{"formula": "Mo6Mn6C", "sg": "Fd-3m, No. 227", "xc": "r²SCAN", "volume per atom [Å3/atom]": 13.3}
{"formula": "Hf2Co2Ga", "sg": "Immm", "xc": "r²SCAN", "volume per atom [Å3/atom]": 15.6}
{"formula": "spinel LiFeCr4O8", "xc": "r2SCAN+U", "volume per atom [Å3/atom]": 10.2}
{"formula": "MgTc2O8", "sg": "P-3m1, No. 164", "xc": "r2SCAN+rVV10", "volume per atom [Å3/atom]": 15.2}
{"formula": "Au2ZnAl", "sg": "P4mm, No. 99", "xc": "r²SCAN", "volume per atom [Å3/atom]": 16.4}
{"formula": "In2TaF8", "sg": "P-1, No. 2", "xc": "r2SCAN+rVV10", "volume per atom [Å3/atom]": 15.7}
{"formula": "Rb3PuF6", "sg": "C2, No. 5", "xc": "r2SCAN+U", "volume per atom [Å3/atom]": 22.0}
{"formula": "LaNi3CuZn", "sg": "P2/m", "xc": "r²SCAN", "volume per atom [Å3/atom]": 14.8}
{"formula": "CsScTeSe", "sg": "R3m, No. 160", "xc": "r2SCAN+rVV10", "volume per atom [Å3/atom]": 31.9}
{"formula": "MnAu6Zn2", "sg": "C2/c, No. 15", "xc": "r²SCAN", "volume per atom [Å3/atom]": 16.7}
{"formula": "TaNb2WTe8", "sg": "Imm2, No. 44", "xc": "r2SCAN+rVV10", "volume per atom [Å3/atom]": 27.0}
{"formula": "TlBCl4", "sg": "P-421c, No. 114", "xc": "r2SCAN+rVV10", "volume per atom [Å3/atom]": 26.1}